Within DFT-r2SCAN, Si: the Si(001) surface with 2 Ge and 3 H added, structure 4d82d3 is found to have an E − E_initial of -0.77 eV.